Computed values

At the B3LYP-D4/C-PCM with 12 explicit outer waters level, aqueous-phase [Cu(C4H2O4)(H2O)3]− (tetrahedral, singlet, ligand bound by 1 carboxyl O; ligand, in any protonation state: maleate) shows a mean Cu–O_carboxyl distance of 2.028 Å, an average Cu–O distance to the coordinated water molecules of 2.193 Å, a count of donated hydrogen bonds to outer-sphere water of 3 and a total number of HBs accepted from the outer solvating waters of 11.